First-principles data

monoclinic Zr2P2O12S (Pc) was studied in DD-RSH-CAM with spin-orbit coupling, where its calculated DD-RSH-CAM minimum direct gap minus fundamental gap equals 0.00 eV. orthorhombic Ti-Pd-Zn compound Ti3Pd4Zn4 (Immm) was studied in r2SCAN, where its site magnetic moment (max.) equals 0.43 Bohr magnetons, its magnetization equals 0.00 T, its absolute spin polarisation at the Fermi level equals 0.00 % and its magnetic energy difference ΔE = E_other − EFM (lowest-energy other order) equals -7 meV per magnetic atom. Within r2SCAN+rVV10, from the Fermi surface, cubic Ba-Bi compound BaBi3 (Pm-3m) is found to have an average plasma frequency of 6.28 eV. Sc3SbSe2 (C2/c) was studied in PBEsol, where its E_f equals -1.44 eV/atom. Within r2SCAN+rVV10, hexagonal vanadium germanide (V5Ge3) (P63/mcm) is found to have an E_f of -0.40 eV/atom. In experiments on V5Ge3 (tetragonal, I4/mcm), the formation enthalpy is -331.8 kJ/mol (298 K). CaPbTi2O6 (Amm2) was studied in PBEsol, where its calculated Eg^dir equals 2.22 eV. Within r2SCAN, the (010) face of orthorhombic titanium germanide (TiGe2) (Cmcm) is found to have an E_surf of 1.32 J/m2. Within r2SCAN+rVV10, monoclinic BiSb3Te6 (Pm) is found to have a net spin moment of 0.00 μ_B/atom. TaMoB2 (Amm2) was studied in the Boltzmann equation for a metal (r2SCAN, scaled by Ziman's formula, with PBEsol's spin-orbit correction), where its Ziman resistivity ρe-ph at T = 77 K (r²SCAN plus SOC correction, if any) equals 1.45 μΩ·cm. Within derived from our DFT code (HSE06), and from the Bethe-Salpeter equation (on r2SCAN's bands, from G0W0's gap), with any spin-orbit correction, hexagonal TiZnO3 is found to have a first bright exciton energy with spin-orbit correction of 4.68 eV. Within r2SCAN, cubic magnesium manganese sulfide (Mg3MnS4) (P-43m) is found to have a D_calc of 2.36 g/cm^3, an E_compound − E_competing phases of 34 meV per atom and an atomisation energy per atom of 4.03 eV/atom. Within the Boltzmann equation for a metal (on r2SCAN's electron-phonon coupling, with PBEsol's spin-orbit correction), orthorhombic silver tin selenide (AgSn2Se3) (Immm) is found to have an electron MFP at room temperature (r²SCAN, incl. SOC correction if any) of 3.3 nm, an intrinsic (phonon-limited) resistivity ρe-ph at room temperature (r²SCAN plus SOC correction, if any) of 69.51 μΩ·cm, a line resistivity at 8 nm linewidth and 300 K (square cross-section, r2SCAN with any spin-orbit coupling correction) of 62.8 μΩ·cm, a Drude momentum relaxation time of electrons at room temperature in r2SCAN, with any spin-orbit coupling correction included of 4.9 fs, a maximum-to-minimum directional resistivity ratio of 2.04 and a phonon-limited resistivity along the most conductive direction at room temperature of 47.87 μΩ·cm. Within r2SCAN+rVV10, PbCl2-type BaBrCl (Pnma) is found to have a K0 of 22 GPa. cubic SiC2N4 (Pn-3m) was studied in HSE06, where its calculated bandgap equals 5.57 eV. Within PBEsol, cubic cobalt scandium telluride (CoScTe) (F-43m) is found to have an E_f of -0.86 eV/atom. Within TASK, Au2S (Pn-3m) is found to have a calculated bandgap of 3.29 eV. Within r2SCAN+U with the gap of VASP's G₀W₀@r2SCAN, with independent particles, rhombohedral zinc iron chromium oxide (Zn2Fe3CrO8) (R-3m) (gap: G0W0, wavelength: 365, period: 100, width: 30, height: 150) is found to have a 365 nm refractive index (RI) of the film of 2.51 and a k_film(365 nm) of 0.27. trigonal Ba3Mg3TeO14P2 (P321) was studied in HSE06, where its E_f equals -2.65 eV/atom. P2O5 (Fdd2) was studied in BSE on r2SCAN, where its X-ray linear dichroism (XLD) at the phosphorus K edge equals 0.51 Mb and its BSE core-exciton binding energy of the first P K-edge peak equals 2.2 eV. Within HSE06, MgCoF6 (R-3) is found to have a site magnetic moment (max.) of 3.54 Bohr magnetons, a magnetization of 0.00 T and a magnetic energy difference ΔE = E_other − EFM (lowest-energy other order) of -2 meV per magnetic atom. triclinic titanium tin oxide (TiSn4O10) (P-1) was studied in r2SCAN+rVV10, where its K0 equals 218 GPa. rhombohedral bismuth indium selenide (Bi3InSe6) (R3m) was studied in perturbation theory (r2SCAN), where its ε∞ (AMSET input) equals 13.9. orthorhombic cadmium beryllium selenide (CdBeSe2) (Pna21) was studied in DD-r2SCANH with spin-orbit coupling, where its energy by which the lowest direct gap exceeds the band gap with the DD-r2SCANH functional equals 0.00 eV. hexagonal hafnium molybdenum boride (Hf9Mo4B) (P63/mmc) was studied in r2SCAN+rVV10, where its net spin moment equals 0.00 μ_B/atom. Within r2SCAN+rVV10, tetragonal Y-Hf-Rh compound YHfRh (P4/nmm) is found to have a K0 of 100 GPa. Within AMSET without the carriers' screening of phonons (r2SCAN's bands fitted to HSE06's, with spin-orbit coupling), monoclinic Ca2P2Se6 (P21/c) (temperature: 300, bands: hse06, carriers: electrons, doping: 19) is found to have an electron mobility at room temperature (AMSET) of 6 cm²/(V s), a second-best-axis μn at room temperature computed with AMSET of 4 cm²/(V s), a relative contribution of polar optical phonons to electron scattering in the pure crystal at room temperature of 98 %, an intrinsic electron–polar-phonon scattering rate at room temperature of 190.9 per ps, an AMSET-calculated mobility at room temperature for an electron concentration of 10¹⁹ cm⁻³ of 5 cm²/(V s) and an n-type electrical conductivity from AMSET at a carrier density of 10¹⁹ cm⁻³ and T = 300 K of 8 S/cm. monoclinic CdAg2GeTe2Se2 (C2) was studied in HSE06, where its calculated bandgap equals 0.80 eV. PtAu3 (P4/mmm) was studied in r2SCAN, where its G-modulus equals 23 GPa and its Young modulus equals 66 GPa. orthorhombic Rb-Cd-In compound Rb2Cd3In (Pmma) was studied in r2SCAN, where its net spin moment equals 0.00 μ_B/atom. Within r2SCAN+rVV10, hexagonal Pd2SbTe (P-6m2) is found to have a spin polarization of the current (negative for minority spin) of 0.00 %, a Fermi velocity (RMS average) of 7.20 10⁵ m/s, a min. plasma freq. over all directions of 5.39 eV, a ρλ product of 12.1 10⁻¹⁶ Ω m², a resistivity–mean free path product along the most favorable axis of 11.8 10⁻¹⁶ Ω m² and a resistivity × electron MFP, worst axis of 12.8 10⁻¹⁶ Ω m². tetragonal MgCu2SiTe4 (I-42m) was studied in HSEsol, where its calculated Eg^dir equals 1.70 eV, its D_calc equals 5.27 g/cm^3 and its E_compound − E_competing phases equals -2 meV per atom. Within r2SCAN+U, tetragonal Cr2FeO4 is found to have a site magnetic moment (max.) of 3.32 Bohr magnetons, a magnetization of 0.31 T and a magnetic energy difference ΔE = E_other − EFM (lowest-energy other order) of -38 meV per magnetic atom. Experimentally, Cr2FeO4 (spinel, Fd-3m) has a saturation moment per atom of 0.12 μB.